{"compound": "tetragonal Sc₂VAsO₈", "space_group": "I-4", "system": "+2% [001] uniaxial strain", "method": "DFT-PBEsol", "electron band mass [m0]": 3.30}
{"compound": "BaCoSe2O8", "space_group": "R-3", "system": "spins parallel", "method": "optPBE-vdW", "maximum local spin moment [Bohr magnetons]": 2.580}
{"compound": "monoclinic ordered Sn₂Ge₀.₅Si₀.₅C", "space_group": "Pm", "system": "at a pressure of 8 GPa", "method": "DFT-HSE06", "theoretical E_g [eV]": 0.00}
{"compound": "triclinic AuCu₂GaS₄", "space_group": "P1", "method": "DFT-r2SCAN", "calculated density [g/cm³]": 5.676, "average distance from each atom to its closest neighbor [Å]": 2.286, "unit-cell edge length a [Å]": 6.517, "b [Å]": 6.556, "lattice parameter c [Å]": 7.572}
{"compound": "rhombohedral ordered GeS₀.₂₅Te₀.₇₅", "space_group": "R3m", "system": "(0001) in-plane biaxial strain of -0.5%", "method": "DFT-PBEsol", "cell volume per atom [Å³/atom]": 24.8}
{"compound": "Pb3Cd2S3Te2", "space_group": "R3m", "system": "+3% uniaxial strain along [1-100]", "method": "DFT-PBEsol", "cell volume per atom [Å³/atom]": 26.3}
{"compound": "orthorhombic MnNiSeS", "space_group": "Pmm2", "system": "+2% [010] uniaxial strain", "method": "r²SCAN-L", "DOS within ~0.2 eV of E_F [states/eV per atom]": 0.576, "avg. Fermi velocity v_F [10⁵ m/s]": 2.916}
{"compound": "triclinic C₂₀H₂₀F₆O₄PS₁₂", "space_group": "P-1", "system": "at a pressure of 0.5 GPa", "method": "OFR2", "DOS within ~0.4 eV of E_F [states/eV per atom]": 0.067}
{"compound": "CrFe2Ni9", "space_group": "P4/mmm", "method": "DFT-r2SCAN", "remark": "doubtful", "element-resolved orbital moment for the most magnetic element [Bohr magnetons]": 0.051}
{"compound": "tetragonal Nb₃Ru₄Pt", "space_group": "I4/mmm", "method": "DFT (LDA)", "theoretical E_g [eV]": 0.00}
{"compound": "monoclinic Li₂HgSiSe₃Te", "space_group": "Cm", "method": "DFT-PBEsol", "cell volume per atom [Å³/atom]": 25.0}
{"compound": "tetragonal Cr₄MgGa", "space_group": "P4/nmm", "method": "DFT-PBEsol", "remark": "not the ground state; doubtful", "aggregate shear-wave velocity V_S [km s⁻¹]": 3.678, "Debye temperature from elastic wave velocities [K]": 515.5}